Simulation summary

Task: estimate the MACE-MPA-0 (machine-learned potential) result for HfZrTaO6 (I4mm).
Answer: ΔH_f -3.23 eV atom⁻¹

Task: estimate the DFT-LDA result for C14H24Sn2 (C2/m, monoclinic).
Answer: volume 9.9 Å³/atom

Q: What does rigid-ion Morse (force field) give for MgTiO3 (I4/m, tetragonal)?
A: The Voigt–Reuss–Hill shear modulus is 35.00 GPa, the VRH Young's modulus is 91.06 GPa, the C11 is 101.9 GPa, the C12 is 38.98 GPa, the C13 is 58.14 GPa and the C33 is 231.0 GPa.

Q: What does MACE-MPA-0 (machine-learned potential) give for CaCu2Zn3O6 (P31m, trigonal)?
A: The ΔH_f is -1.44 eV atom⁻¹.

Q: What does LDA+SOC give for MgPt2 (Fd-3m, cubic)?
A: The calculated band gap is 0.00 eV.

Q: What does HISS give for EuPt (P63/mmc, hexagonal)?
A: The C13 is 44.41 GPa, the C33 is 138.2 GPa, the C44 is 26.67 GPa, the largest atomic spin magnetic moment is 6.979 μ_B, the ν (Hill average) is 0.313 and the longitudinal sound speed in the polycrystalline material is 3.031 km/s.

Q: What does r2SCAN meta-GGA give for Y3PbC (Pm-3m, cubic)?
A: The lattice parameter a is 4.908 Å, the mass density is 6.825 g cm⁻³, the mean nearest-neighbour (NN) spacing is 2.657 Å, the minimum distance from Y to its nearest neighbors is 2.454 Å and the maximum first-shell Y–neighbour separation r_max is 2.454 Å.

Task: estimate the B3LYP result for Sn2STe (Amm2, orthorhombic).
Answer: calculated band gap 0.82 eV

Q: What does HSE06 hybrid DFT give for VMoSiGe3 (Cm)?
A: The D(E) averaged from about 0.4 eV below to about 0.4 eV above E_F is 0.283 states/eV per atom.

Q: What does PET-OMat-S (machine-learned potential) give for Ga2B2As3Sb (P3m1)?
A: The lowest optical-branch frequency at the BZ center (negative for an imaginary mode) is 33.53 cm-1.

Task: estimate the WC result for NbW2Co4 (I4mm, tetragonal) (lattice fixed to that of NbW2Mo4).
Answer: net spin moment 1.03 μB/atom

Q: What does GGA-PBEsol give for NiHg8 (I4/mmm, tetragonal)?
A: The D(E) averaged from about 0.2 eV below to about 0.2 eV above E_F is 0.503 states/eV per atom.

Q: What does MS2 give for K2HfRuO6 (Fm-3m) (remark: doubtful: it includes the strain energy of another functional's geometry)?
A: The ΔH_f is -2.07 eV atom⁻¹.

Task: estimate the r2SCAN meta-GGA result for PtPd3P (C2/m) (+1% biaxial strain in the (001) plane).
Answer: D(E) averaged from about 0.2 eV below to about 0.2 eV above E_F 0.410 states/eV per atom, ΔE vs. the undeformed cell 3.180 meV per atom and average in-plane normal stress (+ tensile, − compressive) 3.238 GPa

Task: estimate the LAK result for Cs2CuRhF6 (Fm-3m, cubic).
Answer: volume 15.9 Å³/atom

Task: estimate the MACE-MPA-0 (machine-learned potential) result for MnAl2Ge (P63/mmc, hexagonal).
Answer: C44 52.41 GPa and ν (Hill average) 0.393